r²SCAN+U gives orthorhombic La₂CoO₄ an electron density of states mass of 1.6 m_e, an effective density of conduction states at 300 K of 4.9e+19 per cm³, a distance to the next conduction band of its spin of 0.25 eV, a hole mass of 2.4 m_e, a hole density of states mass of 5.0 m_e and an effective density of valence states at 300 K of 2.8e+20 per cm³. r²SCAN+U predicts that Sr2ZrVO6 (P-1) has an electron density of states mass of 2.0 m_e, an effective density of conduction states at 300 K of 7.3e+19 per cm³, a distance to the next conduction band of its spin of 0.11 eV, a hole mass of 8.8 m_e, a hole density of states mass of 19 m_e and an effective density of valence states at 300 K of 2.2e+21 per cm³. r2SCAN gives Ac(BH4)3 (Fm-3c) an electron density of states mass of 3.3 m_e, an effective density of conduction states at 300 K of 1.5e+20 per cm³, a distance to the next conduction band of 0.00 eV, a hole mass of 1.3 m_e, a hole density of states mass of 6.0 m_e and an effective density of valence states at 300 K of 3.7e+20 per cm³. r²SCAN+rVV10 gives elpasolite Cs₂NaEuCl₆ an electron density of states mass of 3.4 m_e, an effective density of conduction states at 300 K of 1.6e+20 per cm³, a distance to the conduction bottom of the other spin of 4.02 eV, a hole mass of 3.8 m_e, a hole density of states mass of 4.8 m_e and an effective density of valence states at 300 K of 2.7e+20 per cm³. r²SCAN+U predicts that Ra₂NiPuO₆ (Fm-3m) has an electron density of states mass of 9.0 m_e, an effective density of conduction states at 300 K of 6.8e+20 per cm³, a distance to the next conduction band of its spin of 0.00 eV, a distance to the conduction bottom of the other spin of 0.74 eV, a hole mass of 3.6 m_e and a hole density of states mass of 2.0 m_e. r²SCAN+rVV10 predicts that CsAlSe₂ (C2/c) has an electron density of states mass of 0.28 m_e, an effective density of conduction states at 300 K of 3.8e+18 per cm³, a distance to the next conduction band of 0.55 eV, a hole mass of 1.7 m_e, a hole density of states mass of 3.1 m_e and an effective density of valence states at 300 K of 1.4e+20 per cm³. r²SCAN+U gives CsMnGa₂(PO₄)₃·2H₂O (C2/c) an electron density of states mass of 0.30 m_e, an effective density of conduction states at 300 K of 4.1e+18 per cm³, a distance to the next conduction band of its spin of 1.32 eV, a distance to the conduction bottom of the other spin of 0.10 eV, a hole mass of 33 m_e and a hole density of states mass of 12 m_e. r2SCAN predicts that Rb₂IClF₆ (P1) has an electron density of states mass of 10 m_e, an effective density of conduction states at 300 K of 8.2e+20 per cm³, a distance to the next conduction band of 0.27 eV, a hole mass of 12 m_e, a hole density of states mass of 16 m_e and an effective density of valence states at 300 K of 1.6e+21 per cm³. r²SCAN+rVV10 predicts that Cs₂PoI₆ (Fm-3m) has an electron density of states mass of 0.76 m_e, an effective density of conduction states at 300 K of 1.7e+19 per cm³, a distance to the next conduction band of 1.23 eV, a hole mass of 1.2 m_e, a hole density of states mass of 4.6 m_e and an effective density of valence states at 300 K of 2.5e+20 per cm³. r²SCAN+rVV10 predicts that Ca6SbAs3 (Cmc21) has an electron density of states mass of 0.37 m_e, an effective density of conduction states at 300 K of 5.7e+18 per cm³, a distance to the next conduction band of 0.30 eV, a hole mass of 1.2 m_e, a hole density of states mass of 2.4 m_e and an effective density of valence states at 300 K of 9.4e+19 per cm³. r²SCAN+rVV10 predicts that C₇H₂Br₂FN (P2₁/c) has an electron density of states mass of 4.7 m_e, an effective density of conduction states at 300 K of 2.6e+20 per cm³, a distance to the next conduction band of 0.00 eV, a hole mass of 3.9 m_e, a hole density of states mass of 3.7 m_e and an effective density of valence states at 300 K of 1.8e+20 per cm³. r²SCAN+rVV10 gives In₂Se₃ (Cc) an electron density of states mass of 0.15 m_e, an effective density of conduction states at 300 K of 1.4e+18 per cm³, a distance to the next conduction band of 0.87 eV, a hole mass of 0.72 m_e, a hole density of states mass of 1.3 m_e and an effective density of valence states at 300 K of 3.6e+19 per cm³. r2SCAN predicts that SrGaH₄I (C2/m) has an electron density of states mass of 1.6 m_e, an effective density of conduction states at 300 K of 5.1e+19 per cm³, a distance to the next conduction band of 0.00 eV, a hole mass of 3.7 m_e, a hole density of states mass of 11 m_e and an effective density of valence states at 300 K of 8.6e+20 per cm³. r²SCAN+rVV10 gives Sn2AsP (R3m) an electron density of states mass of 0.83 m_e, an effective density of conduction states at 300 K of 1.9e+19 per cm³, a distance to the next conduction band of 1.12 eV, a hole mass of 0.45 m_e, a hole density of states mass of 1.9 m_e and an effective density of valence states at 300 K of 6.3e+19 per cm³. r²SCAN+U gives In₂CrSbO₈ (Cmmm) an electron density of states mass of 4.7 m_e, an effective density of conduction states at 300 K of 2.5e+20 per cm³, a distance to the next conduction band of its spin of 0.34 eV, a hole mass of 2.2 m_e, a hole density of states mass of 2.0 m_e and an effective density of valence states at 300 K of 7.2e+19 per cm³. r²SCAN+U gives CeYCl₅ (P2₁/m) an electron density of states mass of 11 m_e, an effective density of conduction states at 300 K of 9.4e+20 per cm³, a distance to the next conduction band of its spin of 0.00 eV, a distance to the conduction bottom of the other spin of 0.17 eV, a hole mass of 6.1 m_e and a hole density of states mass of 5.9 m_e. r²SCAN+rVV10 gives C₁₁H₁₇NO₉Zn (P1) an electron density of states mass of 11 m_e, an effective density of conduction states at 300 K of 9.2e+20 per cm³, a distance to the next conduction band of 0.09 eV, a hole mass of 8.5 m_e, a hole density of states mass of 5.4 m_e and an effective density of valence states at 300 K of 3.1e+20 per cm³. r²SCAN+rVV10 predicts that Na₂ZrBr₆ (P-31m) has an electron density of states mass of 11 m_e, an effective density of conduction states at 300 K of 9.2e+20 per cm³, a distance to the next conduction band of 0.00 eV, a hole mass of 1.2 m_e, a hole density of states mass of 2.2 m_e and an effective density of valence states at 300 K of 8.1e+19 per cm³. r²SCAN+rVV10 predicts that CsGdSe₄ (P4/nbm) has an electron density of states mass of 2.1 m_e, an effective density of conduction states at 300 K of 7.5e+19 per cm³, a distance to the next conduction band of its spin of 0.25 eV, a hole mass of 0.53 m_e, a hole density of states mass of 1.2 m_e and an effective density of valence states at 300 K of 3.5e+19 per cm³. r²SCAN+U predicts that Ba3Fe2MoO9 (P-3m1) has an electron density of states mass of 6.9 m_e, an effective density of conduction states at 300 K of 4.6e+20 per cm³, a distance to the next conduction band of its spin of 0.04 eV, a hole mass of 1.4 m_e, a hole density of states mass of 4.2 m_e and an effective density of valence states at 300 K of 2.1e+20 per cm³. r²SCAN+rVV10 predicts that InGa₂UCl₈ (P2/m) has an electron density of states mass of 18 m_e, an effective density of conduction states at 300 K of 1.9e+21 per cm³, a distance to the next conduction band of its spin of 0.06 eV, a hole mass of 4.7 m_e, a hole mass within layers of 4.8 m_e and a hole density of states mass of 3.8 m_e. r2SCAN gives K₂SrF₄ (Pbam) an electron density of states mass of 0.59 m_e, an effective density of conduction states at 300 K of 1.1e+19 per cm³, a distance to the next conduction band of 0.91 eV, a hole mass of 21 m_e, a hole density of states mass of 16 m_e and an effective density of valence states at 300 K of 1.6e+21 per cm³. r2SCAN gives Li5PaSe5 (C2/m) an electron density of states mass of 17 m_e, an effective density of conduction states at 300 K of 1.7e+21 per cm³, a distance to the next conduction band of 0.00 eV, a hole mass of 0.94 m_e, a hole density of states mass of 4.1 m_e and an effective density of valence states at 300 K of 2.1e+20 per cm³. r2SCAN gives NaScSiS₄ (P2₁/m) an electron density of states mass of 3.1 m_e, an effective density of conduction states at 300 K of 1.4e+20 per cm³, a distance to the next conduction band of 0.21 eV, a hole mass of 1.2 m_e, a hole density of states mass of 3.4 m_e and an effective density of valence states at 300 K of 1.6e+20 per cm³.